Computed values

Task: estimate the PET-MAD-S 1.6 (machine-learned potential) result for Cs$_2$SeF$_2$Cl$_4$ in I4/mmm (ε = +2.25% along [110], all other strain components zero) (remark: without LO-TO splitting).
Answer: highest-frequency Γ mode without LO–TO splitting 435 cm⁻¹

Q: What does HSE06 give for hcp cadmium ([11$\bar{2}$0] axis strained uniaxially by -0.75%) (remark: without LO-TO splitting)?
A: The highest-frequency Γ mode without LO–TO splitting is 104 cm⁻¹.

Q: What does PBEsol give for VPd$_5$ in Cmmm (remark: without LO-TO splitting)?
A: The highest-frequency Γ mode without LO–TO splitting is 230 cm⁻¹.

Task: estimate the PET-OMAD-S (machine-learned potential) result for In$_4$SSe in C2/m ((001)-plane biaxial strain: +2%) (remark: without LO-TO splitting).
Answer: highest-frequency Γ mode without LO–TO splitting 170 cm⁻¹

Task: estimate the PBEsol result for Zn$_2$Al in Cmmm (constrained to the Ag$_2$Al lattice) (remark: without LO-TO splitting).
Answer: highest-frequency Γ mode without LO–TO splitting 214 cm⁻¹

Q: What does HSE06 give for yttrium pyrogermanate (Y$_2$Ge$_2$O$_7$) in C2/m ((001)-plane biaxial strain: -1%) (remark: without LO-TO splitting)?
A: The highest-frequency Γ mode without LO–TO splitting is 989 cm⁻¹.

Task: estimate the PBEsol result for CoAuCu in P3m1 (+1% biaxial strain in the (11-20) plane) (remark: without LO-TO splitting).
Answer: highest-frequency Γ mode without LO–TO splitting 243 cm⁻¹

Q: What does r2SCAN give for Sc$_2$CuAgSe$_4$ in Cm (under 1.5 GPa) (remark: without LO-TO splitting)?
A: The highest-frequency Γ mode without LO–TO splitting is 283 cm⁻¹.

Task: estimate the PBEsol result for NaBiZr$_2$O$_6$ in Imm2 (remark: without LO-TO splitting).
Answer: highest-frequency Γ mode without LO–TO splitting 766 cm⁻¹

Q: What does SOGGA give for AgRuGa in Pmmm (remark: without LO-TO splitting)?
A: The highest-frequency Γ mode without LO–TO splitting is 320 cm⁻¹.

Q: What does HSE06 give for V3C2N in Immm (+0.5% biaxial strain in the (001) plane) (remark: without LO-TO splitting)?
A: The highest-frequency Γ mode without LO–TO splitting is 711 cm⁻¹.

Task: estimate the r2SCAN result for InScAu$_2$Si$_2$ in P$\bar{6}$m2 (remark: without LO-TO splitting).
Answer: highest-frequency Γ mode without LO–TO splitting 315 cm⁻¹

Q: What does r2SCAN give for AgAlCl$_3$Br in P1 (remark: without LO-TO splitting)?
A: The highest-frequency Γ mode without LO–TO splitting is 483 cm⁻¹.

Q: What does HSE06 give for AgCu$_2$ in P6$_3$/mmc (remark: without LO-TO splitting)?
A: The highest-frequency Γ mode without LO–TO splitting is 215 cm⁻¹.

Task: estimate the r2SCAN result for Sr$_2$FeO$_2$F$_2$ in I4/mmm (remark: without LO-TO splitting).
Answer: highest-frequency Γ mode without LO–TO splitting 480 cm⁻¹

Task: estimate the PBEsol result for Ca2PtIn in P4/mmm (remark: without LO-TO splitting).
Answer: highest-frequency Γ mode without LO–TO splitting 229 cm⁻¹